Q: What does r2SCAN+rVV10 give for the reaction La* + 3 HCl(g) + NH3(g) → La vacancy holding 3 H + LaCl3(NH3)(g) at a top La atom (originally bonded to 6 O) on bare h-La2O3(0001) slab (periodic surface cell, 1.20 nm² in area) (remark: not checked against measurements; the last uptake includes an O atom's return to its site)?
A: The overall reaction energy per atom removed is -2.28 eV.

Q: What does ωB97M-V//r2SCAN+rVV10 give for the etch reaction FeF3(s) + 2 Hhfac(g) → FeF(hfac)2(g) + 2 HF(g) of bulk solid FeF3 (space group R-3c) (remark: only r2SCAN+rVV10 has a lab check's verdict)?
A: The overall reaction energy per atom removed is 1.71 eV.

Task: estimate the HSE06-D3(BJ)//r2SCAN+rVV10 result for the reaction Sn* + 4 F* + 2 PEt3(g) → Sn vacancy + SnF4(PEt3)2(g) at a top Sn atom (originally bonded to 6 F) on SnF4(001) (1.65 nm² cell) (remark: not checked against measurements).
Answer: overall reaction energy per atom removed 1.16 eV

Task: estimate the r2SCAN+rVV10 result for the reaction Zr* + 4 F* + 3 SiI4(g) → Zr vacancy + ZrFI3(g) + 3 SiFI3(g) at a top Zr atom (originally bonded to 6 F) on β-ZrF4 (-111) facet (periodic surface cell, 1.80 nm² in area) (remark: this method missed its lab check on which materials etch).
Answer: overall reaction energy per atom removed 1.91 eV

Q: What does ωB97M-V//r2SCAN+rVV10 give for the reaction Ga* + 3 F* + 3 HBr(g) → Ga vacancy + GaBr3(g) + 3 HF(g) at a top Ga atom (originally bonded to 5 F) on GaF3(01-12) at its fivefold site (2.01 nm² cell) (remark: r2SCAN+rVV10 missed its lab check on which materials etch)?
A: The overall reaction energy per atom removed is 2.96 eV.

Q: What does r2SCAN+rVV10 give for the reaction Co* + 2 HCl(g) + 2 pyridine(g) → Co vacancy holding 2 H + CoCl2(py)2(g) (py = pyridine) at a top Co atom (originally bonded to 5 O) on clean (100) surface of CoO (periodic surface cell, 1.42 nm² in area) (remark: not checked against measurements; a structure isn't fully relaxed)?
A: The overall reaction energy per atom removed is -2.64 eV.

Task: estimate the RPBE//r2SCAN+rVV10 result for the reaction Cu* + Cl* + CNCH3(g) → Cu vacancy + CuCl(CNCH3)(g) at a top Cu atom (originally bonded to 3 Cl) on CuCl(110) surface (periodic surface cell, 1.60 nm² in area) (remark: not checked against measurements; the whole slab distorted, so it may not be the real surface).
Answer: overall reaction energy per atom removed -0.73 eV

Q: What does ωB97M-V//r2SCAN+rVV10 give for the reaction Zr* + 4 F* + 4 Htfac(g) → Zr vacancy + Zr(tfac)4(g) + 4 HF(g) (tfac = trifluoroacetylacetonate) at a top Zr atom (originally bonded to 6 F) on β-ZrF4 (100) facet (periodic surface cell, 1.54 nm² in area) (remark: r2SCAN+rVV10 missed its lab check on which materials etch)?
A: The overall reaction energy per atom removed is 2.87 eV.